We ran PBEsol on a HgZn2Te3(100) slab (space group I-4m2) (8.8 Å film) and found that its conduction band minimum below the vacuum level is 3.78 eV.
When a (010) film of Nb3MoRu2 (about 13 Å thick ({110} on the underlying cubic axes), with Ir for the outermost Ru) is calculated with HISS, the electronic density of states near the Fermi level (within about 0.2 eV) is 0.332 states/eV per atom.
When a Zr3NbC2N2(11-20) slab (space group R-3m) (6.4 Å film) is calculated with BEEF-vdW (remark: doubtful: it includes the strain energy of another functional's geometry), the surface formation energy is 2.93 J/m².
We ran HSEsol+SOC on the (110) surface of MgTiIrGa (space group F-43m) (10.9 Å film) and found that its WF is 4.13 eV.
We ran revPBE0 on zinc incorporated on the aluminum sublattice (site 1 of 2) in RbAlS2 (space group C2) (25% Zn) and found that its theoretical gap between the highest occupied and lowest unoccupied levels is 0.000 eV, its cell spin magnetic moment is 1 μB and its largest local spin magnetic moment μ_spin is 0.136 μB.
When Y5NiSe4 (space group I4/m) is calculated with HSE06, the electronic density of states near the Fermi level (within about 0.4 eV) is 0.510 states/eV per atom.
When Cs4Tl2Rh2BrCl11 (space group Pm) (middle pair) is calculated with CHGNet 0.3.0 (machine-learned potential), the E(pair) − E(isolated defects) is -0.002 eV.
When Tb2Fe2CSi2 (space group C2/m) is calculated with HISS, the theoretical band gap is 0.00 eV.
When the (010) surface of La2ScInO6 (space group P21/c) (11.3 Å film) is calculated with PBEsol, the conduction band minimum below the vacuum level is 2.74 eV.
We ran PBEsol on a neutral Te vacancy in YScCTe (space group P63mc) (32-atom cell, from the pure elements) and found that its formation energy E_f is 2.65 eV.
When Mg2Zr2Ti (space group I4/mmm) is calculated with r²SCAN, the volume per atom is 21.8 Å^3/atom.
We ran HISS on Hf substituting for Ca in CaAgGe2 (space group Pnma) (1 in 8) and found that its electronic density of states near the Fermi level (within about 0.4 eV) is 0.184 states/eV per atom.
When Hg substituting for Ga (site 3 of 5) in In3Ga5TeSe7 (space group P3m1) (1 in 15) is calculated with PBEsol+D3(BJ) (remark: doubtful), the cell spin magnetic moment is 0.102 μB and the largest local spin magnetic moment μ_spin is 0.019 μB.
We ran PET-OMAD-S (machine-learned potential) on a Sc2AgGa(110) slab (space group P4/mmm) (4.7 Å film) and found that its surface formation energy is 1.22 J/m².
We ran HSE06 on lithium incorporated on the silver sublattice (next to 4 Ag, 5 Al and 4 Cu) in Ag3CuAl3 (space group I4mm) (1 in 15) and found that its energy of substitution is -0.52 eV.
When the (100) surface of HfRhNiZn (space group I-4m2) (10.1 Å film) is calculated with AM05, the electronic density of states near the Fermi level (within about 0.2 eV) is 0.566 states/eV per atom.